DFT results

BEEF-vdW run on BaNbAs (P4/nmm), neutral Ba interstitial, 48-atom cell, from the pure elements (remark: doubtful: it includes the strain energy of another functional's geometry) finished: E_form = 2.26 eV
DFT-PBEsol run on SrMgSi (Pnma), (100) surface, 15.5 Å film finished: work function φ = 4.20 eV